{"formula": "amorphous InGaZnO4", "case": "reaction Zn-O + HCl → Zn-Cl + H-O of one molecule with one Zn-O bond, at one 1.92 Å bond picked for a low transition state, with the attacked Zn bonded to 4 O, and the leaving O to 2 Ga and 1 Zn at angles of 122° and 123° to the bond", "xc": "r2SCAN+rVV10", "remark": "this method missed its lab check on reaction energies; a learned potential made the glass; other bonds change too; the search is unsure in glasses with a metal; the molecule falls apart with no barrier; the attacked bond doesn't fully break; the energy may include a settling of the glass", "reaction energy relative to the gas-phase molecule and the pristine glass (negative = exothermic) [eV]": -0.53}
{"formula": "w-AlN", "case": "Mg–Li defect pair (MgAl–LiAl), charge 0, spin 3/2, about Cs symmetry, nucleus: Mg with 4 N at 2.00 to 2.08 Å, part of the defect, 2.08 Å from the atom with the most spin", "xc": "r2SCAN on HSE06 geometries", "remark": "the isotropic part lacks core polarization", "A_iso(²⁵Mg) [MHz]": 1.16, "axial component b of the ²⁵Mg hyperfine tensor (A∥ = A_iso + 2b) [MHz]": -0.45}
{"formula": "monoclinic HfO2", "sg": "P21/c", "case": "Al on Hf's site next to Zr on Hf's site, charge 0, spin 1/2, about C1 symmetry", "xc": "hybrid DFT (HSE06)", "remark": "a lower, rearranged state exists", "combined contribution of all aluminum atoms to the net spin magnetisation [electrons]": -0.01, "combined contribution of all hafnium atoms to the net spin magnetisation [electrons]": -0.02, "combined contribution of all oxygen atoms to the net spin magnetisation [electrons]": 1.03, "combined contribution of all zirconium atoms to the net spin magnetisation [electrons]": 0.00}
{"formula": "gaseous BH(OtBu)", "case": "name: (tert-butoxo)hydridoboron", "xc": "G0W0@ωB97X-D3(BJ)//ωB97X-D3(BJ)", "remark": "not checked against measurements", "binding energy of occupied level 7 counted down from the HOMO, degenerate levels counted once [eV]": 13.5, "binding energy of occupied level 8 counted down from the HOMO, degenerate levels counted once [eV]": 13.6, "binding energy of occupied level 9 counted down from the HOMO, degenerate levels counted once [eV]": 13.8, "binding energy of occupied level 10 counted down from the HOMO, degenerate levels counted once [eV]": 14.6, "binding energy of occupied level 11 counted down from the HOMO, degenerate levels counted once [eV]": 14.9, "binding energy of occupied level 12 counted down from the HOMO, degenerate levels counted once [eV]": 15.2}
{"formula": "a Ga vacancy with added 3 H near the interface of Al2SiO5 on GaN(0001)", "case": "3.5 Å into the GaN from interface 1, the Ga face, (0001), of GaN against Al2SiO5", "xc": "hybrid DFT (HSE06)", "remark": "one site in one model; the defect moves or rebonds away from this site; includes a wider rearrangement of the stack; an unsure charge correction; its depth differs with its charge; not checked against measurements", "binding energy (positive if bound) relative to 3 separate atoms of interstitial H 5.1 Å into the GaN (Fermi level at the VBM of GaN) [eV]": 4.02}
{"formula": "wurtzite GaN", "case": "O–In defect pair (ON–InGa), charge +1, atom: N with 3 Ga at 1.93 to 1.94 Å and 1 In at 2.09 Å, 2.1 Å from the defect", "xc": "r2SCAN ΔSCF", "remark": "such values missed their lab check", "EB(N 1s) − EB(N 1s, perfect crystal) [eV]": 0.32, "initial-state contribution to the N 1s core-level shift relative to the perfect crystal [eV]": 0.38, "core-hole screening component of the nitrogen 1s XPS chemical shift vs. the defect-free crystal [eV]": -0.06}
{"formula": "In", "sg": "No. 139", "case": "bct, sheared along [11-1] on (011), all other stress components zero", "xc": "DFT (PBEsol)", "remark": "in r2SCAN the structure is unstable, or nearly so, even before it's strained; so low a stress is rough, and there may be a later peak", "true shear stress at a shear strain of 1.4% [GPa]": 0.05, "true shear stress at a shear strain of 3.5% [GPa]": 0.06}
{"formula": "intermediate of the gas-phase ligand exchange Ir(EtCp)(CO)2 + AlCl3 → IrCl(CO)2 + Al(EtCp)Cl2", "case": "singlet state, old and new bonds both present", "xc": "ωB97X-D3(BJ)", "Ir-C internuclear distance for the bond broken in going from reactants to products [angstrom]": 2.39, "Ir-C MBO (bond broken on reaction)": 0.74, "Al-Cl internuclear distance for the bond broken in going from reactants to products [angstrom]": 2.23, "Al-Cl MBO (bond broken on reaction)": 0.76, "Ir-Cl internuclear distance for the bond formed in going from reactants to products [angstrom]": 2.41, "Ir-Cl MBO (bond formed on reaction)": 0.42}